## SnSi6C (P3m1), at 15 GPa
DFT (PBEsol) results
min. optical phonon freq. at Γ (imag. as negative): -46.70 1/cm

## Sn$_5$Si$_2$C (P3m1), at 8 GPa
r2SCAN meta-GGA results
min. optical phonon freq. at Γ (imag. as negative): 25.11 1/cm